Computed values

Crystal & Space group & Functional & Result \\
\hline
FeHP₂O₇ & P2₁/c & r2SCAN+U & average atomic basin volume of iron from Bader analysis 7.5 Å³; average atomic basin volume of hydrogen from Bader analysis 1.3 Å³; average atomic basin volume of phosphorus from Bader analysis 2.8 Å³; average atomic basin volume of oxygen from Bader analysis 15.7 Å³ \\
SrCa₂SnTe₄ & P2/m & r2SCAN+rVV10 & average atomic basin volume of strontium from Bader analysis 20.0 Å³; average atomic basin volume of calcium from Bader analysis 15.0 Å³; average atomic basin volume of tin from Bader analysis 26.3 Å³; average atomic basin volume of tellurium from Bader analysis 47.8 Å³ \\
Mg2GaGe & Amm2 & DFT (r2SCAN) & average atomic basin volume of magnesium from Bader analysis 7.0 Å³; average atomic basin volume of gallium from Bader analysis 30.8 Å³; average atomic basin volume of germanium from Bader analysis 34.1 Å³ \\
Zr5Zn4Ga & P4/mmm & DFT (r2SCAN) & average atomic basin volume of zirconium from Bader analysis 16.9 Å³; average atomic basin volume of zinc from Bader analysis 19.6 Å³; average atomic basin volume of gallium from Bader analysis 21.7 Å³ \\
Ni₃InN & Pm-3m & DFT (r2SCAN) & average atomic basin volume of nickel from Bader analysis 10.8 Å³; average atomic basin volume of indium from Bader analysis 15.9 Å³; average atomic basin volume of nitrogen from Bader analysis 8.2 Å³ \\
MgAgSb & F-43m & r2SCAN+rVV10 & average atomic basin volume of magnesium from Bader analysis 7.0 Å³; average atomic basin volume of silver from Bader analysis 25.7 Å³; average atomic basin volume of antimony from Bader analysis 35.5 Å³ \\
ThCuAsO & P4/nmm & DFT (r2SCAN) & average atomic basin volume of thorium from Bader analysis 18.9 Å³; average atomic basin volume of copper from Bader analysis 13.1 Å³; average atomic basin volume of arsenic from Bader analysis 22.7 Å³; average atomic basin volume of oxygen from Bader analysis 11.8 Å³ \\
alpha-LiUO₂(PO₄) & - & DFT (r2SCAN) & average atomic basin volume of lithium from Bader analysis 3.3 Å³; average atomic basin volume of uranium from Bader analysis 14.9 Å³; average atomic basin volume of phosphorus from Bader analysis 2.8 Å³; average atomic basin volume of oxygen from Bader analysis 16.0 Å³ \\